Formula	Space group	System	Functional	Result
GdO₂ (111̄) surface	C2/m, No. 12	outermost layer O, subsurface O and Gd	r²SCAN	magnetic moment within the atomic spheres of the uppermost Gd atoms 6.85 μB
Ti₂O₃ (103) surface	Immm, No. 71	outermost layer TiO, subsurface O	r²SCAN+U	magnetic moment within the atomic spheres of the uppermost Ti atoms 0.67 μB
La3NiWO6S3	P63/m	(11-20) surface, ending in half a plane of La over S	r²SCAN	magnetic moment within the atomic spheres of the uppermost Ni atoms 0.73 μB
CaScIrO6	P-31c	(10-10) surface, ending in Sc (out of ScIrO2) over 2 O, IrO2 (out of ScIrO2) and 2 O	r²SCAN	magnetic moment within the atomic spheres of the uppermost Ir atoms 1.00 μB
MnPtF₆ (0001) surface	R3̄, No. 148	outermost layer half a plane of Mn, subsurface 3 F	r²SCAN+U	magnetic moment within the atomic spheres of the uppermost Mn atoms 4.15 μB
L21 Co₂FeAl (111) surface	-	outermost layer half a plane of Fe, subsurface Co	r²SCAN	magnetic moment within the atomic spheres of the uppermost Fe atoms 3.06 μB; magnetic moment within the atomic spheres of the uppermost Co atoms 1.68 μB
NiPt₃ (0001) surface	P6₃/mmc, No. 194	outermost layer NiPt₃, subsurface NiPt₃	r²SCAN	magnetic moment within the atomic spheres of the uppermost Ni atoms 1.20 μB
Sr₂CoSi₂O₇ (101) surface	P4̄2₁m, No. 113	outermost layer O (out of 3 O), subsurface Sr, 2 O (out of 3 O) and Si	r²SCAN+U	magnetic moment within the atomic spheres of the uppermost Co atoms 2.43 μB
BaNiS₂ (001) surface	P4/nmm, No. 129	outermost layer S, subsurface Ba	r²SCAN	magnetic moment within the atomic spheres of the uppermost Ni atoms 1.09 μB
EuNi₅As₃ (021) surface	Cmcm, No. 63	outermost layer half a plane of Ni, subsurface Eu	r²SCAN	magnetic moment within the atomic spheres of the uppermost Eu atoms 6.84 μB
CuZn(OH)₃Cl (101̄) surface	P2₁/m, No. 11	outermost layer Zn, subsurface Cl	r²SCAN+rVV10	magnetic moment within the atomic spheres of the uppermost Cu atoms 0.68 μB
EuSi₂ (112) surface	I4₁/amd, No. 141	outermost layer Si, subsurface Eu	r²SCAN	magnetic moment within the atomic spheres of the uppermost Eu atoms 6.77 μB
CeNiGe₂ (001) surface	Cmcm, No. 63	outermost layer CeNiGe₂, subsurface CeNiGe₂	r²SCAN	magnetic moment within the atomic spheres of the uppermost Ce atoms 0.98 μB
Mn₂Ni₃Pt₃ (112) surface	Pmmm, No. 47	outermost layer Mn₂Ni₃Pt₃, subsurface Mn₂Ni₃Pt₃	r²SCAN	magnetic moment within the atomic spheres of the uppermost Mn atoms 4.10 μB; magnetic moment within the atomic spheres of the uppermost Ni atoms 0.87 μB
Ag₂CrO₂(PO₄)	C2/m, No. 12	(201) surface, outermost layer Ag₂O, subsurface 3 O	r²SCAN	magnetic moment within the atomic spheres of the uppermost Cr atoms 0.81 μB
Y4Co4Ga	C2/m	(010) surface, ending in Y4Co4Ga over Y4Co4Ga	r²SCAN	magnetic moment within the atomic spheres of the uppermost Co atoms 1.50 μB
Sc2CrB6	Pbam	(010) surface, ending in half a plane of B over half a plane of B and B	r²SCAN	magnetic moment within the atomic spheres of the uppermost Cr atoms 1.18 μB
YbNi₄Cd (110) surface	F4̄3m, No. 216	outermost layer half a plane of Ni, subsurface YbNi₂Cd	r²SCAN	magnetic moment within the atomic spheres of the uppermost Yb atoms 0.38 μB
ScTi₂Ga₄ (101) surface	I4/mmm, No. 139	outermost layer 2 Ga, subsurface Ti	r²SCAN	magnetic moment within the atomic spheres of the uppermost Ti atoms 0.85 μB
C15 LuFe2	Fd-3m	(110) surface, ending in half a plane of Fe over LuFe	r²SCAN	magnetic moment within the atomic spheres of the uppermost Fe atoms 2.79 μB; magnetic moment within the atomic spheres of the uppermost Lu atoms 0.33 μB
MnPd5S	P4/mmm	(001) surface, ending in half a plane of S over 2 Pd	r²SCAN	magnetic moment within the atomic spheres of the uppermost Mn atoms 4.24 μB
MgMnSi₂O₆ (110) surface	C2/c, No. 15	outermost layer O, subsurface Mn	r²SCAN+U	magnetic moment within the atomic spheres of the uppermost Mn atoms 4.03 μB
WMo₂O₆ (001) surface	P4₂/mnm, No. 136	outermost layer Mo, subsurface 2 O	r²SCAN+U	magnetic moment within the atomic spheres of the uppermost Mo atoms 1.47 μB
Cu6Fe2SnS8	P-4m2	(110) surface, ending in half a plane of Cu over 2 S	r²SCAN	magnetic moment within the atomic spheres of the uppermost Fe atoms 3.06 μB